First-principles data

triclinic LaCuW<sub>2</sub>O<sub>8</sub> [P-1]; DFT (r2SCAN); density: 6.93 g/cm³; energy above competing phases: 23 meV/atom; cohesive energy: 6.31 eV/atom
orthorhombic K<sub>2</sub>ZnO<sub>2</sub> [Ibam]; r2SCAN+rVV10; density: 3.56 g/cm³; energy above competing phases: -19 meV/atom; cohesive energy: 3.37 eV/atom [measured: density = 3.45 g/cm³ (single crystal, X-ray density)]
RbSrCl3 [Cmcm]; r2SCAN+rVV10; density: 2.97 g/cm³; energy above competing phases: 29 meV/atom; cohesive energy: 4.01 eV/atom
tetragonal Li<sub>2</sub>Ca<sub>3</sub> [I4/mmm]; DFT (r2SCAN); density: 1.28 g/cm³; energy above competing phases: 95 meV/atom; cohesive energy: 1.80 eV/atom; states at Fermi level: 0.63 per eV per atom
TlBO3 [R-3c]; DFT (r2SCAN); density: 7.58 g/cm³; energy above competing phases: -39 meV/atom; cohesive energy: 5.06 eV/atom
hexagonal lanthana; DFT (r2SCAN); density: 6.59 g/cm³; energy above competing phases: -448 meV/atom; cohesive energy: 6.96 eV/atom [measured: density = 6.51 g/cm³ (hexagonal, X-ray), cohesive energy = 7.0141 eV per atom (0 K)]
monoclinic Cr<sub>2</sub>VSe<sub>4</sub> [C2/m]; DFT (r2SCAN); density: 5.70 g/cm³; energy above competing phases: -21 meV/atom; cohesive energy: 4.03 eV/atom
CaSeO3 [P21/c]; DFT-PBE; density: 3.64 g/cm³; energy above competing phases: 79 meV/atom; cohesive energy: 4.58 eV/atom
orthorhombic CoVO<sub>3</sub> [Pnma]; r2SCAN+rVV10; density: 5.21 g/cm³; energy above competing phases: 13 meV/atom; cohesive energy: 5.80 eV/atom
tetragonal Lu<sub>4</sub>Ga<sub>2</sub>O [I4/mmm]; DFT (r2SCAN); density: 9.61 g/cm³; cohesive energy: 4.95 eV/atom; states at Fermi level: 0.167 per eV per atom
tetragonal Rb<sub>2</sub>LuBr<sub>4</sub>Cl [P4/mmm]; DFT-PBE; density: 3.58 g/cm³; energy above competing phases: -4 meV/atom; cohesive energy: 3.49 eV/atom
V7O8 [C2/m]; r2SCAN+U; density: 5.20 g/cm³
monoclinic NiS<sub>3</sub> [P2<sub>1</sub>/m]; DFT-PBE; density: 2.58 g/cm³; energy above competing phases: 100 meV/atom; cohesive energy: 3.61 eV/atom
orthorhombic LuIrB<sub>4</sub> [Cmmm]; DFT (r2SCAN); density: 11.43 g/cm³; energy above competing phases: -53 meV/atom; cohesive energy: 6.69 eV/atom; states at Fermi level: 0.16 per eV per atom
monoclinic B<sub>4</sub>O<sub>5</sub>S [C2]; DFT-PBE; density: 0.85 g/cm³; energy above competing phases: -5 meV/atom; cohesive energy: 6.43 eV/atom
tetragonal Li<sub>3</sub>VS<sub>4</sub> [I-42m]; DFT (r2SCAN); density: 2.02 g/cm³; energy above competing phases: 64 meV/atom; cohesive energy: 3.85 eV/atom
hexagonal BaPtSb [P-6m2]; DFT (r2SCAN); density: 8.42 g/cm³; energy above competing phases: -83 meV/atom; cohesive energy: 4.51 eV/atom; states at Fermi level: 0.59 per eV per atom
monoclinic CuScW<sub>2</sub>O<sub>8</sub> [C2/m]; DFT (r2SCAN); density: 3.41 g/cm³; energy above competing phases: 64 meV/atom; cohesive energy: 6.23 eV/atom
monoclinic RbBeSb [C2/m]; r2SCAN+rVV10; density: 3.87 g/cm³; energy above competing phases: 31 meV/atom; cohesive energy: 2.85 eV/atom
orthorhombic Zn<sub>2</sub>ThSe<sub>4</sub> [Cccm]; r2SCAN+rVV10; density: 6.80 g/cm³; energy above competing phases: 93 meV/atom; cohesive energy: 4.19 eV/atom
tetragonal K<sub>2</sub>AuI<sub>4</sub> [P4/mmm]; r2SCAN+rVV10; density: 4.55 g/cm³; cohesive energy: 2.59 eV/atom
orthorhombic BaSmIr [Pbcm]; DFT-PBEsol; density: 8.96 g/cm³; states at Fermi level: 0.63 per eV per atom
trigonal LiCuO<sub>2</sub> [P3m1]; r2SCAN+rVV10; density: 4.63 g/cm³; energy above competing phases: 74 meV/atom; cohesive energy: 4.11 eV/atom
monoclinic Mn<sub>2</sub>PSe [C2]; r2SCAN+rVV10; density: 4.15 g/cm³; energy above competing phases: 267 meV/atom; cohesive energy: 3.78 eV/atom; states at Fermi level: 0.30 per eV per atom
KCuCoF7 [P21]; r2SCAN+U; density: 3.72 g/cm³; energy above competing phases: 15 meV/atom
tetragonal SrEuS<sub>2</sub> [P4/mmm]; r2SCAN+rVV10; density: 4.82 g/cm³; energy above competing phases: 18 meV/atom; cohesive energy: 5.10 eV/atom; states at Fermi level: 0.18 per eV per atom
cubic ZrPtGe [F-43m]; DFT (r2SCAN); density: 10.15 g/cm³; energy above competing phases: -222 meV/atom; cohesive energy: 6.21 eV/atom
monoclinic Na<sub>3</sub>Co<sub>2</sub>O<sub>5</sub> [P2<sub>1</sub>/m]; r2SCAN+U; density: 4.53 g/cm³
cubic Cs<sub>2</sub>PoCl<sub>6</sub> [Fm-3m]; r2SCAN+rVV10; density: 3.99 g/cm³; energy above competing phases: -89 meV/atom; cohesive energy: 3.02 eV/atom [measured: density = 3.82 g/cm³ (face-centered cubic)]
triclinic LaNiCm<sub>2</sub>O<sub>6</sub> [P-1]; DFT (r2SCAN); density: 9.33 g/cm³; energy above competing phases: 56 meV/atom; cohesive energy: 6.26 eV/atom
Ca2Ni3B6 [Cmmm]; DFT-PBE; density: 4.56 g/cm³; energy above competing phases: 64 meV/atom; cohesive energy: 5.37 eV/atom; states at Fermi level: 0.29 per eV per atom
rhombohedral AlF<sub>3</sub> (aluminium fluoride) [R-3m]; DFT (r2SCAN); density: 2.60 g/cm³; energy above competing phases: 260 meV/atom [measured: AlF3 (R-3c): density = 3.07 g/cm³ (288 to 298 K)]